According to HSE06@PBE, a neutral Te vacancy (site 1 of 4) in a sheet of BiSb3Se2Te4 (20-atom cell) has a calculated max. energy gap near EF of 0.655 eV and a calculated gap between the highest occupied and lowest unoccupied levels of 0.655 eV.